{"compound": "Ta2In", "space_group": "I4/mmm", "system": "cell parameters taken from V2In", "method": "DFT-HSE06", "D(E) averaged from about 0.2 eV below to about 0.2 eV above E_F [states/eV per atom]": 0.436, "avg. Fermi velocity v_F [10⁵ m/s]": 5.912}